Calculated properties

Within DFT-LDA, SnPbGe2 [P-4m2] (-0.75% uniaxial strain along [100]) (remark: doubtful) is found to have a density of states within about 0.2 eV of the Fermi level of 0.064 states/eV per atom.
Within SevenNet-0 (machine-learned potential), HfCo2PdSi4 [Pm] (-2.25% (010) biaxial strain) is found to have a volume of 13.8 Å³/atom.
FeCo5Pd2 [P3m1] was studied in MACE-MPA-0 (machine-learned potential), where its shear modulus (Hill average) equals 64.45 GPa, its Young's modulus (Hill average) equals 171.8 GPa, its elastic constant C11 equals 282.0 GPa, its elastic constant C12 equals 141.3 GPa, its elastic constant C13 equals 102.4 GPa and its elastic constant C33 equals 291.6 GPa.
Within DFT (PBEsol), indium tantalate (InTaO4) [P-4m2] is found to have a calculated band gap of 2.68 eV.
Within MEAM (force field), 2H-silicon carbide [P6_3mc] (initial structure: wurtzite) is found to have an energy relative to the zinc blende structure of 8.50 meV/atom.
BaCuO2 [Pmma] was studied in MACE-MPA-0 (machine-learned potential), where its energy of formation equals -1.68 eV/atom.
A sheet of WTe2 was studied in PET-OMat-S (machine-learned potential), where its mean in-plane Young's modulus of the sheet equals 80.08 N/m.
Within PET-OMat-S (machine-learned potential), ordered Ta0.5Nb0.5Ru [P4/mmm] (-0.8% (001) biaxial strain) is found to have a volume of 16.1 Å³/atom.